Simulation summary

CH3C(O)O adsorbed on the Ru(10-11) surface
functional: rev-vdW-DF2
smallest bond length between O of the adsorbate and Ru of the surface: 2.06 Å
largest C-H bond length inside the adsorbate: 1.10 Å
d_C–C of the adsorbed species: 1.50 Å
C–O bond distance in the adsorbate: 1.27 Å